crystal; functional; remark; result
single Ag adatom on bare rutile TiO2(110); r2SCAN+rVV10; "this method missed its lab check on barriers; the search for paths was incomplete; may depend on the cell and k-mesh; depends on the slab's thickness"; hopping diffusion barrier in the easiest direction 0.024 eV
Mn/Ag(111) (single adatom, 1.5% biaxial compression); RPBE; not checked against measurements; hopping diffusion barrier in the easiest direction 0.038 eV
a single Ag adatom on Al(110); r2SCAN+rVV10; this method missed its lab check on barriers; "hopping diffusion barrier in the easiest direction 0.517 eV; hopping diffusion barrier in the second easiest direction 0.877 eV; barrier for exchange with a surface atom 0.381 eV"
Na adatom on Ru(0001); DFT (PBEsol); the same calculation in r2SCAN+rVV10 missed its lab check on barriers; hopping diffusion barrier in the easiest direction 0.011 eV
S adatom on Ir(111); r2SCAN+rVV10; this method missed its lab check on barriers; hopping diffusion barrier in the easiest direction 0.711 eV
isolated Sb adatom on single-layer WS₂; r2SCAN+rVV10 in VASP; "this method missed its lab check on barriers; the search for paths was incomplete"; hopping diffusion barrier in the easiest direction 0.009 eV
Pt adatom on W(100); RPBE; the same calculation in r2SCAN+rVV10 missed its lab check on barriers; "hopping diffusion barrier in the easiest direction 0.664 eV; hopping diffusion barrier in the second easiest direction 0.682 eV; barrier for exchange with a surface atom 1.268 eV"